Simulation summary

r2SCAN+rVV10 run on single aluminum atom on free-standing graphene with a four-atom vacancy centred on one C with its three neighbours, its 6 edge atoms each bonded to one H, where it lands (remark: this method missed its lab check) finished: perpendicular distance from the mid-plane of the sheet = 1.74 Å
rev-vdW-DF2 run on one Na atom on free-standing monolayer 1H-TaS2 with two S vacancies, one in each face and as close as they can be, at the transition state for passing through finished: perpendicular distance from the mid-plane of the sheet = 0.17 Å, Q_B(Na) = 0.77 e, local magnetic moment on the Na atom from Hirshfeld partitioning = 0.00 μB, total spin moment of the cell = 0 μB, d_min(Na–S) = 2.64 Å, d_min(Na–Ta) = 3.00 Å
r2SCAN+rVV10 run on one Na atom on free-standing monolayer 1T-SnS2 with two S vacancies, one in each face and as close as they can be, at the transition state for passing through finished: perpendicular distance from the mid-plane of the sheet = 2.20 Å, Q_B(Na) = 0.88 e, local magnetic moment on the Na atom from Hirshfeld partitioning = 0.07 μB, total spin moment of the cell = 1 μB, d_min(Na–S) = 2.78 Å, d_min(Na–Sn) = 3.19 Å
r2SCAN+rVV10 run on one Rh atom on free-standing graphene with a divacancy whose 4 rim atoms are replaced by O, at the transition state for passing through finished: perpendicular distance from the mid-plane of the sheet = 1.94 Å, Q_B(Rh) = 0.38 e, d_min(Rh–C) = 1.84 Å, d_min(Rh–O) = 1.95 Å, E_def(sheet) = 3.58 eV